1. bare Rh(111), surface Rh atom (bonded to 9 Rh, and to C of the adsorbate; 0.1 Å above the adsorbate-free surface's top heavy atom; one of 5 alike) beside intact adsorbed dicobalt hexacarbonyl tert-butylacetylene, coverage 1.01 per nm²: RPBE ΔSCF on r2SCAN+rVV10 geometries (remark: its lab check passed, but had no case like this; partly dissociated, with a bond stretched by over 18%; at best metastable, as a reacted form is lower) core-level Rh 3d5/2 binding energy (from the Fermi level, calibrated to one measured line) 307.22 eV, core-level Rh 3d5/2 binding-energy shift (relative to the substrate's own line) 0.00 eV